compound	symmetry	system	functional	remark	result
fluorite CaF2	-	silicon dopant on a fluorine site	r2SCAN with HSE06 band edges	-	most positive thermodynamically stable charge state 5 e; lowest stable net charge -3 e
wurtzite AlN	P63mc	Ni on Al's site	r2SCAN with HSE06 band edges	a charge may not be stable; this method missed its lab check	most positive thermodynamically stable charge state 2 e
2H-WSe2	P63/mmc	lithium dopant on a tungsten site	HSE06	a lower state may be missing	most positive thermodynamically stable charge state 0.00 e
baddeleyite-type HfO2	-	cadmium dopant on a hafnium site	HSE06	-	most positive thermodynamically stable charge state 2 e; lowest stable net charge -2 e
zinc-blende AlAs	F-43m	Bi on Al's site	DD-RSH-CAM	-	most positive thermodynamically stable charge state 2 e; lowest stable net charge 0.00 e
zinc-blende AlP	-	chromium dopant on an aluminum site	HSE06	this method missed its lab check	most positive thermodynamically stable charge state 1 e; lowest stable net charge -1 e
wurtzite CdS	-	iron dopant on a cadmium site	HSE06	this method missed its lab check	most positive thermodynamically stable charge state 1 e; lowest stable net charge 0.00 e
MgO	-	antimony dopant on a magnesium site	DD-RSH-CAM	a further charge may be stable	most positive thermodynamically stable charge state 3 e; lowest stable net charge -1 e